First-principles data

Q: What does r2SCAN meta-GGA give for Ni₃Fe₃LiP₄ in P6̄m2?
A: The maximum local moment m_max is 2.31 μB, the magnetisation μ0M is 0.00 T, the absolute value of the spin polarization at EF is 0.00 % and the FM stabilisation energy against the most favourable competing order is -47 meV per magnetic atom.

Q: What does r²SCAN+rVV10 give for RuCr₂S₅ in Pmn2₁ (remark: the magnetic order is undecided)?
A: The maximum local moment m_max is 2.71 μB, the magnetisation μ0M is 0.14 T, the absolute value of the spin polarization at EF is 38 % and the FM stabilisation energy against the most favourable competing order is -21.8 meV per magnetic atom.

Task: estimate the r2SCAN meta-GGA result for RhMn₂Ti in P4mm.
Answer: maximum local moment m_max 3.91 μB, magnetisation μ0M 0.01 T and absolute value of the spin polarization at EF 2 %

In experiments on FeF3 (R-3c), the saturation magnetisation is 0.00402 T (300 K, weak ferromagnetic moment). In experiments on FeF3 (pyrochlore, Fd-3m), the ordered moment is 3.32 μB (for Fe, neutron diffraction).
Task: estimate the r²SCAN+U result for FeF₃ in C2/m.
Answer: maximum local moment m_max 4.08 μB, magnetisation μ0M 0.00 T and FM stabilisation energy against the most favourable competing order -76 meV per magnetic atom

Q: What does r²SCAN+rVV10 give for SnFeMnSe₃ in R3m (remark: the magnetic order is undecided)?
A: The maximum local moment m_max is 4.17 μB and the magnetisation μ0M is 0.00 T.

Q: What does HSE06 hybrid DFT give for Mg3Fe9O15N in R3m?
A: The maximum local moment m_max is 4.03 μB, the magnetisation μ0M is 0.98 T and the FM stabilisation energy against the most favourable competing order is -174 meV per magnetic atom.

Q: What does r²SCAN+U give for ZrNiMgO₄ in P2/c (remark: the magnetic order is undecided)?
A: The maximum local moment m_max is 1.69 μB, the magnetisation μ0M is 0.19 T and the FM stabilisation energy against the most favourable competing order is -1 meV per magnetic atom.

Q: What does r²SCAN+rVV10 give for Nb₂SnSe₄ in P3̄m1 (remark: the magnetic order is undecided)?
A: The maximum local moment m_max is 0.06 μB, the magnetisation μ0M is 0.02 T, the absolute value of the spin polarization at EF is 22 % and the FM stabilisation energy against the most favourable competing order is 1 meV per magnetic atom.

Q: What does r²SCAN+rVV10 give for La2FeTe4 in I4/mmm?
A: The maximum local moment m_max is 3.07 μB and the absolute value of the spin polarization at EF is 11 %.

Task: estimate the r²SCAN+U+rVV10 result for NiSn2O5 in P21/m.
Answer: maximum local moment m_max 1.66 μB, magnetisation μ0M 0.00 T and FM stabilisation energy against the most favourable competing order -2 meV per magnetic atom

Task: estimate the r²SCAN+U result for FeMgCuO₃ in Pbca.
Answer: maximum local moment m_max 3.84 μB, magnetisation μ0M 0.00 T and FM stabilisation energy against the most favourable competing order -64 meV per magnetic atom

Task: estimate the r2SCAN meta-GGA result for Ni₃Ca₆LiO₁₂ in P1 (remark: the magnetic order is undecided).
Answer: maximum local moment m_max 0.83 μB, magnetisation μ0M 0.05 T and FM stabilisation energy against the most favourable competing order 0.0 meV per magnetic atom

Q: What does r2SCAN meta-GGA give for Ti₅Si₃ in I4/mcm?
A: The maximum local moment m_max is 0.43 μB, the magnetisation μ0M is 0.00 T, the absolute value of the spin polarization at EF is 0.00 % and the FM stabilisation energy against the most favourable competing order is -16 meV per magnetic atom.

Task: estimate the r2SCAN meta-GGA result for PrZn3MnN4 in P2/m (remark: 4f moments left out).
Answer: maximum local moment m_max 3.37 μB, magnetisation μ0M 0.00 T, absolute value of the spin polarization at EF 0.00 % and FM stabilisation energy against the most favourable competing order -90 meV per magnetic atom

Task: estimate the r²SCAN+U+rVV10 result for VBi₂O₄ in P2/m (remark: the magnetic order is undecided).
Answer: maximum local moment m_max 1.81 μB, magnetisation μ0M 0.14 T, absolute value of the spin polarization at EF 8 % and FM stabilisation energy against the most favourable competing order -14 meV per magnetic atom

Q: What does r2SCAN meta-GGA give for Ge₂IrO₆ in P2₁/c?
A: The maximum local moment m_max is 0.32 μB, the magnetisation μ0M is 0.00 T and the FM stabilisation energy against the most favourable competing order is -22 meV per magnetic atom.